crystal	space group	case	method	remark	result
ScAu4Sn	P6/mmm	in the YAu4Sn lattice	hybrid DFT (HSE06)	doubtful: the k-mesh, or the interpolation on it, may be too coarse	density of states within about 0.2 eV of the Fermi level 0.354 states/eV per atom
MoWAu10	C2/m	-	EAM (force field)	-	transverse speed of sound in a polycrystal 1.227 km/s; elastic Debye temperature 160.6 K